At the TM level, Zr2S3 [#12] shows a density of states N(E) averaged over approximately E_F ± 0.4 eV of 0.424 states/eV per atom.
According to r²SCAN, the point defect Pd_Rh in cubic Laves phase PuRh2 (1 out of 16) (remark: doubtful: the cells may be in different spin or electronic states, so their differences needn't come from the stated change) has a density of states N(E) averaged over approximately E_F ± 0.4 eV of 1.378 states/eV per atom, a DOS spin polarization near E_F of 68.06 %, a total spin magnetic moment of the cell of 38.79 μ_B and a max. atomic spin moment m_s of 5.151 μ_B.
According to BLYP, Au8In [#12] has a density of states N(E) averaged over approximately E_F ± 0.4 eV of 0.292 states/eV per atom.
At the r²SCAN+rVV10 level, HfSnSe2Te2 [P-3m1] shows a density of states N(E) averaged over approximately E_F ± 0.4 eV of 0.143 states/eV per atom.
According to TASK, Ca2Pd2Zn [#12] has a density of states N(E) averaged over approximately E_F ± 0.4 eV of 0.365 states/eV per atom.
At the rVV10 level, the point defect Br_Te in ZrSeTe [#11] (doped with 12.5% bromine) shows a density of states N(E) averaged over approximately E_F ± 0.4 eV of 0.336 states/eV per atom.
At the r²SCAN level, the neutral point defect N_i in IrRh2CoO8 [#65] (periodic cell with 24 atoms) shows a density of states N(E) averaged over approximately E_F ± 0.4 eV of 0.473 states/eV per atom.
According to HSE03, AgAl [#221] (remark: doubtful) has a density of states N(E) averaged over approximately E_F ± 0.4 eV of 0.408 states/eV per atom.
At the LDA level, the point defect Sr_U in C15 uranium dialuminide (1 out of 8) shows a density of states N(E) averaged over approximately E_F ± 0.4 eV of 1.798 states/eV per atom, a DOS spin polarization near E_F of 39.90 % and a max. atomic spin moment m_s of 1.863 μ_B.
According to r²SCAN, Sc4BiAs2 [#11] has a density of states N(E) averaged over approximately E_F ± 0.4 eV of 0.584 states/eV per atom.
According to r²SCAN, the point defect Ga_Al in G-phase MnAl12 (1 out of 24) has a density of states N(E) averaged over approximately E_F ± 0.4 eV of 0.285 states/eV per atom.
At the PBEsol level, the point defect Ti_Hf in HfCoAl2 [#123] (1 out of 8) shows a density of states N(E) averaged over approximately E_F ± 0.4 eV of 0.667 states/eV per atom, a DOS spin polarization near E_F of -0.73 % and a max. atomic spin moment m_s of 0.283 μ_B.
According to OFR2, the point defect Fe_Nb in A15 triniobium germanide [#223] (1 out of 24) has a density of states N(E) averaged over approximately E_F ± 0.4 eV of 1.008 states/eV per atom.
According to LDA, the point defect Bi_Ge (site 4 of 4) in SnGe [#8] (1 out of 16) has a density of states N(E) averaged over approximately E_F ± 0.4 eV of 0.195 states/eV per atom.
At the r²SCAN+SOC level, the neutral point defect V_C in CaLa2CBi [#123] (periodic cell with 30 atoms) shows a density of states N(E) averaged over approximately E_F ± 0.4 eV of 0.650 states/eV per atom.
At the LDA level, Heusler ScNi2In shows a density of states N(E) averaged over approximately E_F ± 0.4 eV of 0.632 states/eV per atom.
According to TPSS, Ga substituting for Sb in Pd2InSb [P-6m2] (1 in 8) has a density of states N(E) averaged over approximately E_F ± 0.4 eV of 0.473 states/eV per atom.
According to r²SCAN, the point defect Ir_Pt (next to 6 Al, 2 Ni and 4 Pt) in Pt3NiAl2 [#12] (1 out of 18) has a density of states N(E) averaged over approximately E_F ± 0.4 eV of 0.414 states/eV per atom.
According to AM05, the point defect Si_O (4-fold site) in PbO2 (lead(IV) oxide) [#62] (1 out of 16) (remark: doubtful: the average over energy may be far from the value at the Fermi level itself, and can even change the other way) has a density of states N(E) averaged over approximately E_F ± 0.4 eV of 0.150 states/eV per atom.
According to HSE06, a neutral Zn-on-Mg antisite (next to 3 Ir, 1 Mg and 12 Zn) in Mg3IrZn8 [P3m1] (36-atom cell) has a density of states N(E) averaged over approximately E_F ± 0.4 eV of 0.221 states/eV per atom.
According to HSE06, the point defect Ta_Zr in Hf3Zr2CN4 [#139] (1 out of 10) (remark: doubtful) has a density of states N(E) averaged over approximately E_F ± 0.4 eV of 0.221 states/eV per atom.
According to PBEsol, Ti2CuAl2 [#42] has a density of states N(E) averaged over approximately E_F ± 0.4 eV of 0.710 states/eV per atom.
According to HSE06, the neutral point defect Pd_Cu (site 2 of 2) in CaPd6Cu6 [#12] (periodic cell with 26 atoms) (remark: doubtful: the average over energy may be far from the value at the Fermi level itself, and can even change the other way) has a density of states N(E) averaged over approximately E_F ± 0.4 eV of 0.228 states/eV per atom.
At the PBEsol level, the point defect P_C (site 2 of 4) in Ti4Ta3NbC8 [#12] (doped with 12.5% phosphorus) shows a density of states N(E) averaged over approximately E_F ± 0.4 eV of 0.352 states/eV per atom.
According to HSE06, the point defect S_O in Ba2ScZrO6 [#225] (1 out of 18) has a density of states N(E) averaged over approximately E_F ± 0.4 eV of 0.463 states/eV per atom.
According to r²SCAN+rVV10+SOC, a neutral Ga vacancy (3-fold site) in YGa6 [P4/nbm] (28-atom cell) has a density of states N(E) averaged over approximately E_F ± 0.4 eV of 0.258 states/eV per atom.
At the r²SCAN level, Ti2MnFePt2Ga2 [#115] shows a density of states N(E) averaged over approximately E_F ± 0.4 eV of 0.701 states/eV per atom, a DOS spin polarization near E_F of -25.89 % and a max. atomic spin moment m_s of 3.750 μ_B.
At the MS-PBEl level, the point defect W_Zr in Zr2InN [#194] (1 out of 16) shows a density of states N(E) averaged over approximately E_F ± 0.4 eV of 0.407 states/eV per atom.
According to r²SCAN-L, Ti3Cu3O [#227] has a density of states N(E) averaged over approximately E_F ± 0.4 eV of 0.910 states/eV per atom.
At the LDA level, Ni6CuAgSnPb11 [#6] shows a density of states N(E) averaged over approximately E_F ± 0.4 eV of 0.529 states/eV per atom.
According to PBEsol, Ca4Pd2CuAgP4 [#44] has a density of states N(E) averaged over approximately E_F ± 0.4 eV of 0.284 states/eV per atom and an energy relative to the composition-weighted average of Ca2PdCuP2 and Ca2PdAgP2 in their P-6m2 forms of -5.334 meV per atom.
According to PBEsol, the neutral point defect Hf_Ni (3-fold site) in HfTi2Ni2Si3 [#6] (periodic cell with 32 atoms) has a density of states N(E) averaged over approximately E_F ± 0.4 eV of 0.734 states/eV per atom.